Computed values

Formula, Symmetry, Case, Theory, Defect formation energy [eV]
Ge7Si4C, Cm, "neutral Ge vacancy (site 6 of 7), 36-atom cell, from the pure elements", DFT-PBEsol, 2.62